We ran DFT (r2SCAN) on Re at the Bi position in tetragonal zircon bismuth orthovanadate (1 in 6) and found that its total spin moment ms of the cell is 2 μB and its highest spin magnetic moment among all atomic sites is 1.834 μB. When C at the N position (site 2 of 3) in N3 W1 Y1 (Pm) (1 in 21) is calculated with DFT (r2SCAN), the total spin moment ms of the cell is 1 μB and the highest spin magnetic moment among all atomic sites is 0.361 μB. We ran DFT (r2SCAN) on Zn substituting for Cu in Rb2NaCuF6 (Fm-3m) (1 in 4) (remark: doubtful: two programs disagree under PBEsol) and found that its total spin moment ms of the cell is 7 μB. We ran r2SCAN+D3(BJ) on F at the O position in Ir1 K4 O4 (C2/m) (1 in 16) (remark: doubtful) and found that its total spin moment ms of the cell is 11 μB. We ran r2SCAN+rVV10 on Ge at the O position (next to 4 Ca) in calcium pyrotantalate (Ca2Ta2O7) (Fd-3m) (1 in 28) and found that its total spin moment ms of the cell is 2 μB and its highest spin magnetic moment among all atomic sites is 0.816 μB. When a neutral Cu self-interstitial in Cr1 Cu1 S3 Sr1 (P2_1/m) (24-atom cell) is calculated with r2SCAN+rVV10 (remark: doubtful: the moment doesn't fit the electron count, so bands are partly filled on this k-mesh), the total spin moment ms of the cell is 12.78 μB and the highest spin magnetic moment among all atomic sites is 3.179 μB. When Au substituting for Sn in cotunnite-type SnCl2 (Pnma) (1 in 8) is calculated with DFT (PBEsol), the total spin moment ms of the cell is 1 μB and the highest spin magnetic moment among all atomic sites is 0.366 μB. When a neutral Mn vacancy (next to 2 Ga, 5 Ge and 6 Mn) in Ga1 Ge3 Mn4 (R3) (32-atom cell) is calculated with DFT (LDA) (remark: doubtful: the pseudopotential, basis or grid may have caused an error), the total spin moment ms of the cell is 29.72 μB and the highest spin magnetic moment among all atomic sites is 2.374 μB. We ran DFT (PBEsol) on P substituting for Te in KBiSTe (R3m) (1 in 7) and found that its total spin moment ms of the cell is 0.923 μB and its highest spin magnetic moment among all atomic sites is 0.091 μB. We ran DFT (PBEsol) on a neutral W-on-Te antisite in Mo2 S5 Te1 W1 (P3m1) (36-atom cell) and found that its total spin moment ms of the cell is 1.987 μB and its highest spin magnetic moment among all atomic sites is 1.386 μB. When vanadium at the Ti position in C4 Hf2 Si1 Ti1 (P3m1) (1 in 4) is calculated with DFT (PBEsol) (remark: doubtful), the total spin moment ms of the cell is 0.232 μB and the highest spin magnetic moment among all atomic sites is 0.011 μB. When a neutral Cu-on-Sr antisite in Bi1 Cu1 S3 Sr1 (Cmcm) (36-atom cell) is calculated with DFT (r2SCAN), the total spin moment ms of the cell is 1 μB and the highest spin magnetic moment among all atomic sites is 0.311 μB. When P substituting for Te (site 1 of 3) in MgCd5Te6 (P-4m2) (1 in 12) is calculated with DD-PBE0 (remark: doubtful), the total spin moment ms of the cell is 0.245 μB and the highest spin magnetic moment among all atomic sites is 0.035 μB. When Rb substituting for Ba (7-fold site) in orthorhombic Ba2SiO4 (Pnma) (1 in 8) is calculated with DFT (r2SCAN), the total spin moment ms of the cell is 1 μB and the highest spin magnetic moment among all atomic sites is 0.215 μB. We ran DFT (PBEsol) on W at the Ge position in chalcopyrite cadmium germanium diarsenide (1 in 8) (remark: doubtful: the moment doesn't fit the electron count, so bands are partly filled on this k-mesh) and found that its total spin moment ms of the cell is 1.185 μB and its highest spin magnetic moment among all atomic sites is 0.527 μB. When Pb at the Rh position in F6 Rh1 Y1 (R-3) (1 in 4) is calculated with DFT (PBEsol), the total spin moment ms of the cell is 0.994 μB and the highest spin magnetic moment among all atomic sites is 0.140 μB.